1. Al4Fe5 (I4/mmm, #139): DFT (r2SCAN) modulus of rigidity 62 GPa, Young's modulus 161 GPa
2. Nb3BiNa11KO16 (P1, #1), (-111) face: DFT (r2SCAN) surface energy per unit area 0.47 J m⁻²
3. Cs2RuIr3SiAs3 (P1): DFT (r2SCAN) (remark: with spin-orbit coupling) E_hull (compound itself excluded from the hull) 43 meV atom⁻¹
4. BaCuO2 (P4/mmm): r2SCAN+U ΔEf -1.85 eV per atom
5. monoclinic Pr2SiO4Te: DFT (r2SCAN) ΔEf -3.15 eV per atom
6. Ag4Tl5LiS10 (Pc, #7): r2SCAN+rVV10 incompressibility 51 GPa
7. Si2Te3I2 (P-4): r2SCAN+D4 ΔEf -0.17 eV per atom
8. AlCd2Pt5Si7 (Imm2, #44), He(i): DFT (r2SCAN) binding energy of an extra helium atom to the host lattice -1.01 eV, lattice volume expansion due to a single helium interstitial 3.1 Å3, change in total cell magnetisation on addition of one helium atom 0.00 μB
9. HgLi2S2 (C2/m, #12): hybrid DFT (HSE06) computed band gap Eg 3.03 eV
10. Si4O7Te (P-62c, #190): DFT (r2SCAN) ΔEf -2.60 eV per atom
11. Co2Ge3SbO12 (Cmm2, #35), (010) face: r2SCAN+U E_ads(H) on an anion -2.79 eV
12. Ce4FeCo3Si4 (P-42m), (001) surface: DFT (r2SCAN) surface energy per unit area 0.55 J m⁻²
13. pilsenite (Bi4Te3) (R-3m): r2SCAN+rVV10 ΔEf -0.20 eV per atom
14. YLiK2H6 (Fm-3m, #225): DFT (r2SCAN) magnetic moment 0.00 Bohr magnetons per atom
15. VTiO3 (R3c, #161): r2SCAN+U ΔEf -2.89 eV per atom
16. Pt5Ni2Co5 (P4/mmm, #123), (113) face: DFT (r2SCAN) O adsorption energy (r2SCAN) -0.34 eV
17. K3SbSe3S (R3c, #161): r2SCAN+rVV10 computed band gap Eg 1.92 eV
18. Zr3SiC (Cmcm, #63), (001) face: DFT (r2SCAN) surface energy per unit area 2.19 J m⁻²
19. ZrSiS (P4/nmm, #129), (001) face: DFT (r2SCAN) E_vac − EF 4.78 eV
20. GaHgBS4 (I-4, #82): HSE06+D3 computed lowest direct bandgap 2.88 eV, computed SOC-corrected band gap 2.63 eV, crystal density 5.22 g/cm^3, E_hull (compound itself excluded from the hull) -7 meV atom⁻¹
21. ZrS2 (Fd-3m, #227): r2SCAN+rVV10 magnetic moment 0.00 Bohr magnetons per atom
22. B8 MgTe: DFT (r2SCAN) crystal density 4.79 g/cm^3, E_hull (compound itself excluded from the hull) 58 meV atom⁻¹, cohesive energy 2.99 eV per atom; vs measured: MgTe (phase not stated): cohesive energy 132 kcal/mol (four-coordinate structure); MgTe (wurtzite, P63mc): density 3.85 g/cm³
23. Ag3Pd24Ca5 (Cmm2, #35), (310) face, another termination: DFT (r2SCAN) surface energy per unit area 1.30 J m⁻²
24. Tl2O (P63/mmc, #194): r2SCAN+rVV10 modulus of rigidity 14 GPa, Young's modulus 36 GPa